We ran transition-state theory with Eckart tunneling on PW6B95-D3(BJ)//ωB97X-D3(BJ) on the gas-phase ligand exchange SiCl4 + AlH3 → SiHCl3 + AlH2Cl (remark: not checked against measurements) and found that its log10 rate constant (cm3 molecule-1 s-1, 100 °C, high-P limit) is -13.6, its log10 rate constant (cm3 molecule-1 s-1, 200 °C, high-P limit) is -13.5, its log10 rate constant (cm3 molecule-1 s-1, 300 °C, high-P limit) is -13.4 and its log10 rate constant (cm3 molecule-1 s-1, 400 °C, high-P limit) is -13.4.
When gas-phase HI activation by PtCl2(CO) through oxidative addition to yield PtHCl2I(CO) is calculated with transition-state theory with Eckart tunneling on PBE0-D3(BJ)//ωB97X-D3(BJ) (remark: the same calculation in ωB97M-V missed its lab check on rates; overstated, as the saddle lies below the reactants; may be far slower at low pressure), the log10 rate constant (cm3 molecule-1 s-1, 100 °C, high-P limit) is -9.7, the log10 rate constant (cm3 molecule-1 s-1, 200 °C, high-P limit) is -9.9, the log10 rate constant (cm3 molecule-1 s-1, 300 °C, high-P limit) is -10.3 and the log10 rate constant (cm3 molecule-1 s-1, 400 °C, high-P limit) is -10.6.
We ran transition-state theory with Eckart tunneling on ωB97M-V//ωB97X-D3(BJ) on the gas-phase abstraction Ir(MeCp)(chd) + NH2 → Ir(cyclo[C(CH2)CHCHCHCH])(chd) + NH3 (chd: 1,3-cyclohexadiene) (remark: not checked against measurements) and found that its log10 rate constant (cm3 molecule-1 s-1, 100 °C, high-P limit) is -17.1, its log10 rate constant (cm3 molecule-1 s-1, 200 °C, high-P limit) is -16.6, its log10 rate constant (cm3 molecule-1 s-1, 300 °C, high-P limit) is -16.1 and its log10 rate constant (cm3 molecule-1 s-1, 400 °C, high-P limit) is -15.7.
We ran transition-state theory with Eckart tunneling on ωB97M-V//ωB97X-D3(BJ) on the gas-phase ligand exchange WH2Cp2 + Zn(C2H5)2 → WH(C2H5)Cp2 + ZnH(C2H5) (remark: not checked against measurements; part of the path wasn't followed, so the barrier may be higher) and found that its log10 rate constant (cm3 molecule-1 s-1, 100 °C, high-P limit) is -34.1, its log10 rate constant (cm3 molecule-1 s-1, 200 °C, high-P limit) is -30.3, its log10 rate constant (cm3 molecule-1 s-1, 300 °C, high-P limit) is -27.8 and its log10 rate constant (cm3 molecule-1 s-1, 400 °C, high-P limit) is -26.0.